Calculated properties

The Cl_O–Cl_O center in cuprite (dicopper oxide) (net charge -2 e) was studied in r2SCAN meta-GGA, where its q_Bader(Cu) for one atom 4.8 Å from the defect center (higher of 2 distinct values at this distance) equals 0.58 e.